When ilmenite sodium metaantimonate (biaxially strained by -1% in the (0001) plane) is calculated with GGA-PBEsol, the mean electron mass is 0.39 m_e.
We ran GGA-PBEsol on TaNbP2 (Pc, #7) (biaxially strained by +2% in the (001) plane) and found that its energy relative to the unstrained cell is 14.76 meV/atom and its mean in-plane stress, positive in tension is 7.640 GPa.
When TiSiC2 (P3m1) (+4.5% uniaxial strain along [1-100]) is calculated with GW (G₀W₀@PBE), the calculated band gap is 1.49 eV.
When Na2Nb2O3Se3 (R3) (on the lattice of Na2Nb2O3S3) is calculated with r²SCAN+D3(BJ), the mean electron mass is 0.71 m_e.
When InAlN2 (P3m1, #156) (uniaxial strain ∥ [0001]: -1.5%) is calculated with GGA-PBEsol, the hole mass (harmonic mean over directions) is 0.440 m_e, the energy relative to the unstrained cell is 2.242 meV/atom and the uniaxial stress, positive in tension is -3.683 GPa.
We ran r²SCAN+D3(BJ) on In3SbTe6 (R3m, #160) and found that its calculated band gap is 0.00 eV.
We ran GGA-PBE on body-centered cubic titanium and found that its density of states within about 0.2 eV of the Fermi level is 2.301 states/eV per atom and its mean Fermi velocity is 2.956 10⁵ m/s.
When Zr3Si3N8 (R3, #146) (uniaxial strain ∥ [0001]: +1%) is calculated with GGA-PBE, the hole mass (harmonic mean over directions) is 2.020 m_e, the energy relative to the unstrained cell is 1.101 meV/atom and the uniaxial stress, positive in tension is 2.978 GPa.